DFT results

| crystal | space group | theory | B0 [GPa] |
|---|---|---|---|
| C₁₂H₈MnN₈ | P2₁, no. 4 | r2SCAN+rVV10 | 17 |